Simulation summary

formula; case; theory; remark; hole trapping cross-section at room temperature, direct multiphonon mechanism, trap charge +1 before capture [cm²]; hole trapping cross-section at 150 K, direct multiphonon mechanism, trap charge +1 before capture [cm²]; hole trapping cross-section at 450 K, direct multiphonon mechanism, trap charge +1 before capture [cm²]; direct multiphonon rate coefficient for hole capture at room temperature into the defect with initial charge q = +1 [cm³/s]; local Arrhenius activation energy of the cross-section for capturing a hole at charge +1, near 300 K [eV]
beta-silicon nitride; B_Si-Si_N complex, on the N site with 3 Si neighbours at a mean 1.73 Å, net spin 0 μB at charge +2 and 1 μB at charge +1; HSE06 + one-dimensional multiphonon theory; "depends on where the coupling is taken; such values missed their lab check badly, and real capture can be far faster"; 1.1e-19; 7.3e-21; 3.6e-19; 1.2e-12; 0.09